Computed values

Compound & System & Theory & Remark & Number of electrons donated to the metal gate by the defect, Bader partitioning & Bader effective charge of the N atom (negative = electrons gained) [e] \\
\hline
N substituting for O in a stack of orthorhombic Hf0.5Zr0.5O2 sandwiched between TiN(111) electrodes & 1.4 Å from the outermost atomic plane of the electrode at interface 2, coordinated by 2 Hf and 3 Ti, 6.3×10¹³ cm⁻² & PBEsol & one site in one model & -0.19 & -1.75 \\